Simulation summary

ThPaSe4 in P2/m by r2SCAN+D4 -> ρ_calc 6.52 g cm⁻³, signed distance to the hull of all other phases (positive above) 100 meV atom⁻¹
manganese monogermanide (MnGe) in Pnma by DFT (r2SCAN) -> ρ_calc 7.40 g cm⁻³, atomisation energy per atom 3.52 eV/atom
U2GeSi5 in I4/mmm by DFT (PBEsol) -> ρ_calc 8.85 g cm⁻³, signed distance to the hull of all other phases (positive above) 15 meV atom⁻¹, electronic DOS g(EF) 0.80 per eV per atom
TaO(PO4) in P212121 by DFT (r2SCAN) -> ρ_calc 4.83 g cm⁻³, signed distance to the hull of all other phases (positive above) -176 meV atom⁻¹, atomisation energy per atom 6.43 eV/atom
YBi3O6 in Ia-3 by DFT (r2SCAN) -> ρ_calc 8.16 g cm⁻³, signed distance to the hull of all other phases (positive above) 101 meV atom⁻¹, atomisation energy per atom 4.65 eV/atom
orthorhombic vanadia in Pmmn by r2SCAN+D4 -> ρ_calc 3.46 g cm⁻³, signed distance to the hull of all other phases (positive above) 14 meV atom⁻¹; vs experimental value: density = 3.35 g/cm³ (orthorhombic)
cadmium zinc tin oxide CdZnSn₂O₆ in R3̄ by DFT (r2SCAN) -> ρ_calc 6.95 g cm⁻³, signed distance to the hull of all other phases (positive above) 34 meV atom⁻¹, atomisation energy per atom 4.29 eV/atom
In₃Al₃SiS₈ in P222 by r2SCAN+rVV10 -> ρ_calc 3.36 g cm⁻³, atomisation energy per atom 4.17 eV/atom
zinc hafnium zirconium nitride ZnHfZrN₃ in R3m by DFT (r2SCAN) -> ρ_calc 8.64 g cm⁻³, signed distance to the hull of all other phases (positive above) 80 meV atom⁻¹, atomisation energy per atom 6.04 eV/atom, electronic DOS g(EF) 0.20 per eV per atom
cesium hafnium zirconium nitride CsHf₂Zr₂N₅ in P3̄m1 by r2SCAN+rVV10 -> ρ_calc 8.84 g cm⁻³, signed distance to the hull of all other phases (positive above) 62 meV atom⁻¹, atomisation energy per atom 6.71 eV/atom, electronic DOS g(EF) 0.18 per eV per atom
tritin tetroxide (Sn₃O₄) in P2₁/c by DFT (r2SCAN) -> ρ_calc 5.94 g cm⁻³, signed distance to the hull of all other phases (positive above) 15 meV atom⁻¹, atomisation energy per atom 4.61 eV/atom
CsRbSc₆Hf₈N₁₆ in P2/m by DFT (r2SCAN) -> ρ_calc 8.76 g cm⁻³, signed distance to the hull of all other phases (positive above) 27 meV atom⁻¹, atomisation energy per atom 6.68 eV/atom, electronic DOS g(EF) 0.14 per eV per atom
PrHSe in P6₃/mmc by DFT (r2SCAN) -> ρ_calc 6.41 g cm⁻³, signed distance to the hull of all other phases (positive above) -98 meV atom⁻¹
La₂TeS₂ in P3̄m1 by r2SCAN+rVV10 -> ρ_calc 5.18 g cm⁻³, signed distance to the hull of all other phases (positive above) -23 meV atom⁻¹, atomisation energy per atom 5.77 eV/atom
Ge16HF31 in P1 by r2SCAN+D4 -> ρ_calc 3.90 g cm⁻³, signed distance to the hull of all other phases (positive above) 28 meV atom⁻¹
intermetallic MnNi₃Al₄ in Cmmm by DFT (r2SCAN) -> ρ_calc 5.73 g cm⁻³, signed distance to the hull of all other phases (positive above) 41 meV atom⁻¹, atomisation energy per atom 4.49 eV/atom, electronic DOS g(EF) 0.44 per eV per atom